When ScFe2In (Pmma) is calculated with r²SCAN, the number of electrons in occupied 3d states per Sc atom is 1.9, the occupied Sc 3d band center relative to the Fermi level is -1.89 eV, the number of electrons in occupied 3d states per Fe atom is 6.8, the occupied Fe 3d band center relative to the Fermi level is -2.48 eV, the number of electrons in occupied 5s states per In atom is 1.2 and the occupied In 5s band center relative to the Fermi level is -6.24 eV.

We ran r²SCAN on Hf4ZrC5 (I4/m, #87) and found that its number of electrons in occupied 5d states per Hf atom is 2.8, its number of electrons in occupied 4d states per Zr atom is 2.7, its number of electrons in occupied 2p states per C atom is 3.3 and its occupied C 2p band center relative to the Fermi level is -2.78 eV.

We ran r2SCAN+rVV10 on SrCaAg2Cl6 (R3, #146) and found that its number of electrons in occupied 4d states per Ag atom is 9.9, its silver 4d band centre (filled states only, valence band top at zero) is -1.85 eV, its number of electrons in occupied 3p states per Cl atom is 5.7 and its chlorine 3p band centre (filled states only, valence band top at zero) is -2.87 eV.

When MoNi4Rh (F-43m) is calculated with r²SCAN, the number of electrons in occupied 4d states per Mo atom is 5.3, the occupied Mo 4d band center relative to the Fermi level is -3.09 eV, the number of electrons in occupied 3d states per Ni atom is 8.8, the occupied Ni 3d band center relative to the Fermi level is -2.35 eV, the number of electrons in occupied 4d states per Rh atom is 8.3 and the occupied Rh 4d band center relative to the Fermi level is -2.85 eV.

We ran r²SCAN on TiCuAl2 (P4/mmm, #123) and found that its number of electrons in occupied 3d states per Ti atom is 3.1, its occupied Ti 3d band center relative to the Fermi level is -1.50 eV, its number of electrons in occupied 3d states per Cu atom is 9.7, its occupied Cu 3d band center relative to the Fermi level is -4.30 eV, its number of electrons in occupied 3p states per Al atom is 2.5 and its occupied Al 3p band center relative to the Fermi level is -3.92 eV.

We ran r²SCAN on Ta4Rh5Ga (Pmmm, #47) and found that its number of electrons in occupied 5d states per Ta atom is 3.8, its occupied Ta 5d band center relative to the Fermi level is -2.82 eV, its number of electrons in occupied 4d states per Rh atom is 8.2, its occupied Rh 4d band center relative to the Fermi level is -3.20 eV, its number of electrons in occupied 4s states per Ga atom is 1.1 and its occupied Ga 4s band center relative to the Fermi level is -7.43 eV.

When BiPdPtO6 (P-31c, #163) is calculated with r²SCAN, the number of electrons in occupied 6s states per Bi atom is 1.6, the occupied Bi 6s band center relative to the Fermi level is -8.90 eV, the number of electrons in occupied 6p states per Bi atom is 1.2, the occupied Bi 6p band center relative to the Fermi level is -4.81 eV, the number of electrons in occupied 4d states per Pd atom is 7.8 and the occupied Pd 4d band center relative to the Fermi level is -4.23 eV.

When Ni2ZnGa (P4/mmm) is calculated with r²SCAN, the number of electrons in occupied 3d states per Ni atom is 9.0, the occupied Ni 3d band center relative to the Fermi level is -2.03 eV, the number of electrons in occupied 3d states per Zn atom is 10, the occupied Zn 3d band center relative to the Fermi level is -7.53 eV, the number of electrons in occupied 4s states per Ga atom is 1.2 and the occupied Ga 4s band center relative to the Fermi level is -7.82 eV.

When Ba2CdZnO2Te2 (P3m1, #156) is calculated with r2SCAN+rVV10, the number of electrons in occupied 2p states per O atom is 5.4, the oxygen 2p band centre (filled states only, valence band top at zero) is -1.87 eV, the number of electrons in occupied 5s states per Te atom is 1.9, the tellurium 5s band centre (filled states only, valence band top at zero) is -10.60 eV, the number of electrons in occupied 5p states per Te atom is 5.2 and the tellurium 5p band centre (filled states only, valence band top at zero) is -1.91 eV.

We ran r²SCAN on Pd14GaGe (Amm2) and found that its number of electrons in occupied 4d states per Pd atom is 9.3, its occupied Pd 4d band center relative to the Fermi level is -2.57 eV, its number of electrons in occupied 4s states per Ga atom is 1.1, its occupied Ga 4s band center relative to the Fermi level is -7.07 eV, its number of electrons in occupied 4p states per Ga atom is 2.0 and its occupied Ga 4p band center relative to the Fermi level is -4.12 eV.

When C17H17NO3 (P2_1/m, #11) is calculated with r2SCAN+rVV10, the number of electrons in occupied 2p states per N atom is 1.8 and the nitrogen 2p band centre (filled states only, valence band top at zero) is -8.06 eV.

When Ba2Pd6PtSb (C2/m) is calculated with r²SCAN, the number of electrons in occupied 5p states per Ba atom is 6.0, the occupied Ba 5p band center relative to the Fermi level is -13.21 eV, the number of electrons in occupied 4d states per Pd atom is 9.4, the occupied Pd 4d band center relative to the Fermi level is -2.53 eV, the number of electrons in occupied 5d states per Pt atom is 9.2 and the occupied Pt 5d band center relative to the Fermi level is -2.33 eV.

When Sr8In2Ga (C2/m, #12) is calculated with r²SCAN, the number of electrons in occupied 4p states per Ga atom is 3.6 and the occupied Ga 4p band center relative to the Fermi level is -0.92 eV.

We ran r²SCAN on Zr6PtAs2 (P-62m, #189) and found that its number of electrons in occupied 4p states per As atom is 3.8 and its occupied As 4p band center relative to the Fermi level is -3.81 eV.

We ran r²SCAN on double perovskite NaLa2IrO6 and found that its number of electrons in occupied 5d states per La atom is 1.1, its lanthanum 5d band centre (filled states only, valence band top at zero) is -3.75 eV, its number of electrons in occupied 4f states per La atom is 0.2, its lanthanum 4f band centre (filled states only, valence band top at zero) is -2.74 eV, its number of electrons in occupied 5d states per Ir atom is 6.3 and its iridium 5d band centre (filled states only, valence band top at zero) is -4.47 eV.

When Ca8Ga2Al (C2/m, #12) is calculated with r²SCAN, the number of electrons in occupied 4s states per Ga atom is 1.6, the occupied Ga 4s band center relative to the Fermi level is -5.85 eV, the number of electrons in occupied 4p states per Ga atom is 3.9, the occupied Ga 4p band center relative to the Fermi level is -1.19 eV, the number of electrons in occupied 3p states per Al atom is 3.7 and the occupied Al 3p band center relative to the Fermi level is -1.16 eV.

We ran r2SCAN+rVV10 on CsHg2InBr8 (P-1, #2) and found that its number of electrons in occupied 5p states per Cs atom is 6.0, its cesium 5p band centre (filled states only, valence band top at zero) is -6.79 eV, its number of electrons in occupied 5d states per Hg atom is 10, its mercury 5d band centre (filled states only, valence band top at zero) is -5.83 eV, its number of electrons in occupied 5s states per In atom is 0.9 and its indium 5s band centre (filled states only, valence band top at zero) is -5.78 eV.

We ran r2SCAN+rVV10 on CH3NdO7S (P4_1, #76) and found that its number of electrons in occupied 5d states per Nd atom is 1.1, its neodymium 5d band centre (filled states only, valence band top at zero) is -3.90 eV, its number of electrons in occupied 1s states per H atom is 0.5, its hydrogen 1s band centre (filled states only, valence band top at zero) is -6.14 eV, its number of electrons in occupied 2p states per C atom is 1.9 and its carbon 2p band centre (filled states only, valence band top at zero) is -5.89 eV.

We ran r²SCAN on Zr2Mn3Ni (R-3m) and found that its number of electrons in occupied 4d states per Zr atom is 3.2, its occupied Zr 4d band center relative to the Fermi level is -2.00 eV, its number of electrons in occupied 3d states per Mn atom is 5.7, its occupied Mn 3d band center relative to the Fermi level is -2.41 eV, its number of electrons in occupied 3d states per Ni atom is 8.8 and its occupied Ni 3d band center relative to the Fermi level is -2.30 eV.

When V6CN2 (P4_2/mnm, #136) is calculated with r²SCAN, the number of electrons in occupied 3d states per V atom is 3.8, the occupied V 3d band center relative to the Fermi level is -2.36 eV, the number of electrons in occupied 2p states per C atom is 3.4, the occupied C 2p band center relative to the Fermi level is -4.72 eV, the number of electrons in occupied 2p states per N atom is 4.1 and the occupied N 2p band center relative to the Fermi level is -6.48 eV.

We ran r²SCAN on K2MoAs2O9 (P21/c) and found that its number of electrons in occupied 4p states per As atom is 1.2, its arsenic 4p band centre (filled states only, valence band top at zero) is -4.35 eV, its number of electrons in occupied 2p states per O atom is 4.9 and its oxygen 2p band centre (filled states only, valence band top at zero) is -2.09 eV.

We ran r2SCAN+rVV10 on C2H4N4O3S (P21/c) and found that its number of electrons in occupied 2p states per C atom is 2.4, its carbon 2p band centre (filled states only, valence band top at zero) is -5.79 eV, its number of electrons in occupied 1s states per H atom is 0.5, its hydrogen 1s band centre (filled states only, valence band top at zero) is -7.99 eV, its number of electrons in occupied 2p states per O atom is 4.5 and its oxygen 2p band centre (filled states only, valence band top at zero) is -3.23 eV.

When MgAg3ZnGa (P2_1/m, #11) is calculated with r²SCAN, the number of electrons in occupied 4p states per Ga atom is 2.7 and the occupied Ga 4p band center relative to the Fermi level is -3.72 eV.

We ran r²SCAN on Ba8RhPt2Zn (P2/m, #10) and found that its number of electrons in occupied 5p states per Ba atom is 6.0, its occupied Ba 5p band center relative to the Fermi level is -14.20 eV, its number of electrons in occupied 4d states per Rh atom is 9.1, its occupied Rh 4d band center relative to the Fermi level is -1.70 eV, its number of electrons in occupied 5d states per Pt atom is 9.5 and its occupied Pt 5d band center relative to the Fermi level is -2.91 eV.